Al5 In2 Sb7 (space group I-4m2), neutral Sb<sub>In</sub> defect, 28-atom host supercell, chemical potentials taken from the elemental phases / DFT-HSE06 (remark: doubtful: it includes the strain energy of another functional's geometry) / defect formation enthalpy ΔH<sub>f</sub> 1.90 eV
Pt3Cu (space group Cmmm), neutral Cu vacancy, 32-atom cell, Pt-rich / DFT-HSE06 (remark: doubtful: it includes the strain energy of another functional's geometry) / defect formation enthalpy ΔH<sub>f</sub> 0.55 eV
Ge4 Ni1 Pt1 Zr2 (space group Pm), neutral V<sub>Pt</sub> defect, 32-atom host supercell, chemical potentials taken from the elemental phases / DFT-r2SCAN (remark: doubtful: it includes the strain energy of another functional's geometry) / defect formation enthalpy ΔH<sub>f</sub> 1.75 eV
Ti2FeIr2CuAl2 (space group P-4m2), neutral Ti vacancy, 32-atom cell, from the pure elements / DFT (LDA) (remark: doubtful: it includes the strain energy of another functional's geometry) / defect formation enthalpy ΔH<sub>f</sub> 3.56 eV